We ran PBEsol with a finer k-mesh on r2SCAN+rVV10 geometries on a wurtzite-phase Ga0.67Sc0.33N (0001) layer between two grounded N-terminated ZrN (111) contacts (8 cation planes thick, ordered alloy with zigzag chains of the rarer cation, rock-salt ZrN strained to fit the film, abrupt single-domain model) (remark: the same calculation in r2SCAN+rVV10 missed its lab check; an electrode reconstructed; includes any change in the interface's bonding) and found that its n-type SBH difference between polarization states (away from minus toward the electrode) is 1.41 eV.

When diamond(100)-(2×1), with one H on each dimer atom, after replacing 11.9 H per nm² by F (1.01 nm² cell) is calculated with r2SCAN+rVV10 (remark: from a provisional projection), the average back-bond ICOHP to C before surface modification (bonds that stay intact, surface C that receives 1 added F) is -10.07 eV and the ICOHP_avg,after of retained C–C back bonds for surface C coordinated by 1 added F is -10.24 eV.

When an O atom (bonded to 3 In and 1 Ga; 3.10 Å from the defect) at an O vacancy (charge 0; the missing O was bonded to 2 In and 2 Ga; nearest metals Ga at 1.5 Å, Ga at 1.7 Å, In at 2.5 Å, In at 2.7 Å and In at 3.6 Å) in a-In-Ga-O (cation ratio In:Ga = 3:1) is calculated with LAK on r2SCAN geometries (remark: such values missed their lab check; a learned potential made the glass), the oxygen-17 quadrupolar coupling C_Q is -1.05 MHz.

We ran harmonic transition-state theory on RPBE//rev-vdW-DF2 on the reaction Ni(CH3NC(CH3)NCH2)(Me-amd)* → Ni(Me-amd)* + CH3NC(CH3)NCH2* on Al-terminated Ni2Al3(10-11) (Me-amd: N,N'-dimethylacetamidinate) and found that its 200 °C forward rate constant, log10(k/s⁻¹) is 7.8, its 300 °C forward rate constant, log10(k/s⁻¹) is 8.9, its 400 °C forward rate constant, log10(k/s⁻¹) is 9.7 and its log10 of the reverse rate constant in s⁻¹ at 300 °C, per site at unit coverages is -1.2.

When an O atom (neighbours In at 2.10 Å (which has 6 O), In at 2.18 Å (6 O), In at 2.20 Å (4 O), In at 2.22 Å (6 O); 2.53 Å from the defect) at interstitial H (charge -1; as H on metal; nearest metals In at 1.8 Å, In at 2.3 Å, Ga at 2.5 Å, In at 3.2 Å and Ga at 3.5 Å) in a-In-Ga-O (cation ratio In:Ga = 2:1) is calculated with r2SCAN ΔSCF (remark: not checked against measurements; a learned potential made the glass; usually not the lowest form at this charge; without the cell's charged background, about 0.2 eV higher per unit of positive charge), the O 1s chemical shift in binding energy, referenced to the average of all O sites in the defect-free film is -0.65 eV.

When the aqueous conversion of [WO(C6H4O2)2(OH)]⁻ (distorted octahedral, singlet, ligand bound by 4 phenolic O) to [WO2(C6H4O2)(C6H6O2)(OH)]⁻ (octahedral, singlet, ligand bound by 2 phenolic O and 1 phenolic OH, protonated at coordinated phenolic O and phenolic O) (balanced by liquid water; ligand, in any protonation state: catecholate) is calculated with LC-ωPBE-D3(BJ)/SMD//B3LYP-D4 with no outer waters (remark: not checked against measurements), the standard Gibbs free energy change at 25 °C is 12.7 kJ/mol.

We ran r2SCAN-D4/SMD//B3LYP-D4 on the reaction of the OH⁻ anion with Si(OH)F2–GeH3 (model compound for SiGe) that cleaves the Si–Ge linkage in water (3 further explicit waters, etchant at 1 mol/L, associative path) (remark: this method missed its lab check; the change with temperature is unreliable; ωB97M-V's barriers for Ge and SiGe are far above those from measured etch rates) and found that its log10 of the pseudo-first-order Eyring rate constant per bond in s⁻¹ at 80 °C and 1 mol/L etchant is 6.2.

We ran optB86b-vdW on a bilayer of BiTeCl (Te-Bi-Cl from the bottom) in AbC AcB stacking (sites lettered from the bottom, anions in capitals) (remark: not checked against measurements; sensitive to the choice of valence shells) and found that its interlayer spacing d (between the facing atomic planes) is 3.023 angstrom.

When an O atom (bonded to 2 In and 1 Zn; to 2 In and 2 Zn without the defect; 2.88 Å from the defect) at an O vacancy (charge +2; the missing O was bonded to 3 In; nearest metals In at 2.0 Å, In at 2.3 Å, Zn at 3.3 Å, In at 3.3 Å and In at 3.6 Å) in a-In-Zn-O (cation ratio In:Zn = 2:1) is calculated with LAK on r2SCAN geometries (remark: such values missed their lab check; a learned potential made the glass; the structure isn't a minimum in HSE06; includes a lasting rearrangement of the glass), the oxygen-17 quadrupolar coupling C_Q is 4.37 MHz.

We ran LAK on r2SCAN geometries on an O atom (neighbours Ga at 1.81 Å (which has 4 O), Ga at 1.83 Å (4 O), Zn at 2.08 Å (5 O); 2.68 Å from the defect) at an O vacancy (charge 0; the missing O was bonded to 3 Ga; nearest metals Ga at 1.6 Å, Ga at 1.7 Å, Ga at 2.3 Å, Ga at 3.2 Å and Ga at 3.3 Å) in amorphous Ga-Zn oxide (Ga:Zn = 5:1) (remark: such values missed their lab check; a learned potential made the glass; includes a lasting rearrangement of the glass; the sign means little, as η is near 1) and found that its oxygen-17 quadrupolar coupling C_Q is 3.99 MHz and its quadrupolar asymmetry parameter η_Q is 0.95.

When the gas-phase dissociative electron attachment e⁻ + Co(CO)2(NO)(NMe3) → Co(CO)2(NMe3)⁻ + NO is calculated with ωB97M-V//ωB97X-D3(BJ) (remark: not checked against measurements; the double hybrid and the other functionals disagree; spin-contaminated), the thermodynamic threshold (T = 0 K) is 1.66 eV.

When gaseous GaBr2 (name: gallium dibromide) is calculated with G0W0@ωB97X-D3(BJ)//ωB97X-D3(BJ) (remark: not checked against measurements), the binding energy of occupied level 13 counted down from the HOMO, degenerate levels counted once is 27.7 eV.